When the (11-20) surface plane of AlB2-type B2Mo (7.5 Å film) is calculated with optB86b-vdW, the density of states within about 0.2 eV of the Fermi level is 0.682 states/eV per atom.

We ran r2SCAN+rVV10 on Al2Ti (space group Pmmn) and found that its density of states within about 0.2 eV of the Fermi level is 0.635 states/eV per atom.

When the (11-20) surface of Be2Hf (space group P6/mmm) (7.5 Å film) is calculated with PBEsol, the density of states within about 0.2 eV of the Fermi level is 1.002 states/eV per atom.

When a nanosheet of ScSe5 (space group Cmcm) (2 layers) is calculated with vdW-DF3-opt2 (remark: doubtful), the density of states within about 0.2 eV of the Fermi level is 0.343 states/eV per atom.

When the (110) surface plane of Cu4Y3Zn2 (space group C2/m) (15.5 Å film) is calculated with r²SCAN, the density of states within about 0.2 eV of the Fermi level is 0.747 states/eV per atom.

When the (11-20) surface plane of BiInSn (space group P3m1) (5.1 Å film) is calculated with HSE12s, the density of states within about 0.2 eV of the Fermi level is 0.184 states/eV per atom.

When AlNbCN (space group P3m1) is calculated with HSE06, the density of states within about 0.2 eV of the Fermi level is 0.496 states/eV per atom and the mean Fermi velocity is 2.541 10⁵ m/s.

When the (010) surface plane of Ag2CoSc3 (space group Cmmm) (6.8 Å film) is calculated with PBEsol (remark: doubtful), the density of states within about 0.2 eV of the Fermi level is 0.757 states/eV per atom.